DFT results

crystal & space group & theory & remark & result \\
\hline
monoclinic CuAl (001)/Pu2C3-type yttrium sesquicarbide (110) interface, coincidence cell 2 & - & r2SCAN+rVV10 & - & interface separation energy 2.39 J m-2; shortest nearest-neighbour distance across the interface 1.93 angstrom; contact potential difference 1.77 eV \\
cubic Sc$_{4}$C$_{3}$ (110)/cubic aluminum arsenide (110) interface & - & r2SCAN+rVV10 & - & interface separation energy 2.50 J m-2; shortest nearest-neighbour distance across the interface 1.93 angstrom; potential step due to the interface dipole -2.04 eV \\
I-4 ZnAl2Se4(100) on Fd-3m Ge(100) & - & r2SCAN+rVV10 & - & interface separation energy 0.968 J m-2; shortest nearest-neighbour distance across the interface 2.39 angstrom; potential step due to the interface dipole 1.10 eV \\
cubic scandium antimonide (100)/orthorhombic Pd$_{2}$B (110) interface, coincidence cell 2 & - & r2SCAN+rVV10 & - & interface separation energy 1.76 J m-2; shortest nearest-neighbour distance across the interface 2.64 angstrom; contact potential difference -0.0868 eV \\
Sr3TeO6 & P21/c & r2SCAN meta-GGA & - & shear modulus G 54 GPa; Young's modulus 140 GPa \\
Al$_{0.6875}$Ga$_{0.3125}$As$_{0.4375}$P$_{0.5625}$/In$_{0.5}$Al$_{0.5}$As$_{0.625}$P$_{0.375}$ heterostructure on In$_{0.3125}$Al$_{0.6875}$P(110) & - & HSE06+SOC & - & VBM of Al$_{0.6875}$Ga$_{0.3125}$As$_{0.4375}$P$_{0.5625}$ relative to In$_{0.5}$Al$_{0.5}$As$_{0.625}$P$_{0.375}$ -0.402 eV; calculated bandgap of Al$_{0.6875}$Ga$_{0.3125}$As$_{0.4375}$P$_{0.5625}$ 2.02 eV \\
fcc platinum (100) on top of cubic barium oxide (100) & - & r2SCAN+rVV10 with HSE06 band edges & this method failed a lab check: a barrier's change between two metals on one substrate & electron barrier height 0.873 eV; hole barrier height 2.35 eV \\
PbFCl-type NdSF (001)/cubic argon (100) interface & - & r2SCAN+rVV10 & - & interface separation energy 0.135 J m-2; shortest nearest-neighbour distance across the interface 3.50 angstrom; potential step due to the interface dipole 0.662 eV \\
titanium nitride contact to aluminum arsenide (110) & - & r2SCAN meta-GGA & - & interfacial energy 1.94 J m-2 \\
single-layer WSSe (S side down) supported on ruthenium aluminide (110) & - & r2SCAN+rVV10 & - & unrelaxed work of adhesion 1.32 J m-2; interfacial spacing 2.37 angstrom; WF of the contact 4.84 eV; vacuum level shift on adding the 2D layer -0.852 eV \\
P-3m1 TiSe2(0001) on F-43m CdS(110) & - & r2SCAN+rVV10 & - & shortest nearest-neighbour distance across the interface 3.25 angstrom; potential step due to the interface dipole -0.0817 eV \\
tetragonal Ti$_{3}$Ge (110)/monoclinic Ta$_{6}$S (001) interface & - & r2SCAN+rVV10 & - & interface separation energy 4.58 J m-2; shortest nearest-neighbour distance across the interface 2.53 angstrom; contact potential difference 0.00351 eV \\
orthorhombic FeAl$_{6}$ (100) on top of cubic yttrium oxide (110) & - & r2SCAN+rVV10 with HSE06 band edges & this method failed a lab check: a barrier's change between two metals on one substrate & electron barrier height 1.38 eV; hole barrier height 4.30 eV \\
ordered Cd$_{0.2}$Zn$_{0.8}$S(132) slab & I$\bar{4}$ & r2SCAN meta-GGA & - & E$_{surf}$ 0.53 J m-2 \\
rhombohedral KYS$_{2}$ (10$\bar{1}$4)/tetragonal barium titanate (210), coincidence cell 4 & - & r2SCAN+rVV10 with HSE06 band edges & - & VBM of KYS$_{2}$ relative to BaTiO$_{3}$ 1.44 eV; CBM of KYS$_{2}$ relative to BaTiO$_{3}$ 1.41 eV \\
P-3m1 CaI2(0001) on Fm-3m MgO(100) & - & r2SCAN+rVV10 with HSE06 band edges & - & VBM of CaI$_{2}$ relative to MgO -0.492 eV; CBM of CaI$_{2}$ relative to MgO -2.91 eV \\
fcc copper (111)/rhombohedral Bi$_{2}$Te$_{2}$Se (0001) interface & - & r2SCAN+rVV10 & - & shortest nearest-neighbour distance across the interface 2.71 angstrom; potential step due to the interface dipole 0.726 eV \\
F-43m BeTe(100) on Cmc21 Ca3Ti2O7(100) & - & r2SCAN+rVV10 with HSE06 band edges & - & VBM of BeTe relative to Ca$_{3}$Ti$_{2}$O$_{7}$ 3.43 eV; CBM of BeTe relative to Ca$_{3}$Ti$_{2}$O$_{7}$ 1.78 eV \\
hexagonal niobium diboride (10$\bar{1}$1) on top of cubic lead selenide (110) & - & r2SCAN+rVV10 with HSE06 band edges & this method failed a lab check: a barrier's change between two metals on one substrate & hole barrier height 0.568 eV \\
fcc platinum (111)/orthorhombic disilicon dinitride oxide (110) interface, coincidence cell 4 & - & r2SCAN+rVV10 & - & shortest nearest-neighbour distance across the interface 2.05 angstrom; potential step due to the interface dipole 0.0768 eV \\
chalcopyrite silver gallium telluride (110)/cubic strontium oxide (100) interface & - & r2SCAN+rVV10 & - & interface separation energy 0.486 J m-2; shortest nearest-neighbour distance across the interface 1.84 angstrom; potential step due to the interface dipole 2.22 eV \\
α-Al (111)/trigonal Ag$_{2}$BaS$_{2}$ (0001) interface & - & r2SCAN+rVV10 & - & shortest nearest-neighbour distance across the interface 2.34 angstrom; potential step due to the interface dipole 0.155 eV \\
PtSi on InAs(110) & - & r2SCAN meta-GGA & - & interfacial energy 0.646 J m-2 \\
tetragonal VNi$_{3}$ (001)/oP$_{10}$-CrB$_{4}$ (101) interface & - & r2SCAN+rVV10 & - & interface separation energy 4.75 J m-2; shortest nearest-neighbour distance across the interface 1.98 angstrom; contact potential difference -0.494 eV \\
Fm-3m TaC(100) on F-43m AgI(110) & - & r2SCAN+rVV10 & this method failed a lab check: work of separation & interface separation energy 0.688 J m-2 \\
gold (111)–Mg-terminated potassium magnesium fluoride (001) interface & - & r2SCAN+rVV10 & this method failed a lab check: a work of adhesion's change between two substrates & work of interfacial separation per unit area 0.490 J m-2; effective work of adhesion min(W$_{sep}$, 2γ_metal) 0.494 J m-2; contact angle (CA) 127 ° \\
cubic rubidium auride (110)/rhombohedral alumina (0001) interface & - & r2SCAN+rVV10 & - & interface separation energy 1.23 J m-2; shortest nearest-neighbour distance across the interface 2.49 angstrom; potential step due to the interface dipole -1.05 eV \\
monoclinic arsenic telluride (201)/tetragonal hafnium oxide (001) interface & - & r2SCAN+rVV10 & - & interface separation energy 0.291 J m-2; shortest nearest-neighbour distance across the interface 2.84 angstrom; potential step due to the interface dipole -0.469 eV \\
hexagonal molybdenum disulfide (0001)/hexagonal molybdenum diselenide (0001) & - & r2SCAN+rVV10 with HSE06 band edges & - & VBM of MoS$_{2}$ relative to MoSe$_{2}$ -0.472 eV; CBM of MoS$_{2}$ relative to MoSe$_{2}$ -0.427 eV \\
monoclinic Sb$_{2}$AsS$_{2}$ (20$\bar{1}$)/monoclinic Bi$_{2}$In$_{4}$S$_{9}$ (001) interface & - & r2SCAN+rVV10 & - & interface separation energy 0.476 J m-2; shortest nearest-neighbour distance across the interface 3.30 angstrom; potential step due to the interface dipole -0.304 eV \\
antifluorite dirhodium phosphide (111)/cubic iron (111) interface & - & r2SCAN+rVV10 & - & interface separation energy 4.88 J m-2; shortest nearest-neighbour distance across the interface 2.55 angstrom; contact potential difference 0.943 eV \\
orthorhombic MgTe$_{2}$O$_{5}$ (110)/orthorhombic indium vanadate (010) interface & - & r2SCAN+rVV10 & - & interface separation energy 1.39 J m-2; shortest nearest-neighbour distance across the interface 2.08 angstrom; potential step due to the interface dipole -2.72 eV \\